Simulation summary

We ran DFT (LDA) on the (11-20) face of PtNi (R-3m) (9.3 Å thick film) and found that its density of states within about 0.2 eV of the Fermi level is 1.732 states/eV per atom, its spin polarisation near the Fermi level is -49.77 % and its largest spin moment on one atom is 0.807 μB.
We ran hybrid DFT (HSE06) on a Si_Sc center in a sheet of ScTeCl (doped with 14.3% silicon, biaxially strained in-plane by +1%) and found that its computed widest gap near the Fermi level is 1.581 eV, its computed gap between filled and empty levels is 1.581 eV, its net spin moment of the cell is 1 μB and its largest spin moment on one atom is 0.240 μB.
We ran PBEsol+D3(BJ) on a (10-10) slab of GaSb (gallium(III) antimonide) (thickness ≈ 11 Å, As substituted for the outermost Sb) and found that its ionization potential is 4.75 eV.
When the (1 0 0) face of Al3As2Bi (I-4m2) (8.3 Å thick film) is calculated with DFT (PBE) (remark: doubtful: it includes the strain energy of another functional's geometry), the surface energy is 0.52 J/m².
When the (11-20) face of ordered Cd0.5Zn0.5S0.5Se0.5 (P3m1) (6.2 Å thick film) is calculated with PBE0@PBE, the electron affinity is 3.39 eV.
When the (0001) face of 2H-germanium (6.7 Å film with H-terminated surfaces) is calculated with DFT (PBEsol), the surface energy relative to the bulk and H2 molecules is 0.292 J/m².
We ran PET-OMAD-S (machine-learned potential) on ordered SrTe0.75Se0.25 (Pm-3m) and found that its bulk modulus is 39 GPa.
When the (1 0 0) face of NiCoFe2 (I4/mmm) (3.6 Å thick film) is calculated with MEAM (force field), the surface energy is 2.10 J/m².
When the (1 0 0) face of ordered Al0.5Ga0.5N (P-4m2) (7.9 Å thick film) is calculated with DFT (r2SCAN), the mean distance to the nearest neighbour is 1.866 Å, the distance between the film's outermost nuclei is 6.316 Å and the shortest distance between two atoms is 1.784 Å.
We ran LAK on a N_O center (site 3 of 3) in n = 2 Ruddlesden–Popper Ti2Sr3O7 (doped with 7.14% nitrogen) and found that its computed gap between filled and empty levels is 0.597 eV.
We ran DFT (PBEsol) on the (1 0 0) face of ordered AlP0.2As0.8 (Imm2) (8.0 Å thick film) and found that its mean distance to the nearest neighbour is 2.403 Å, its distance between the film's outermost nuclei is 6.531 Å and its shortest distance between two atoms is 2.332 Å.
When a neutral v_Pb center (site 2 of 2) in SnPb4S2Se3 (C2/m) (30-atom supercell) is calculated with DFT (PBE), the computed widest gap near the Fermi level is 0.457 eV and the computed gap between filled and empty levels is 0.000 eV.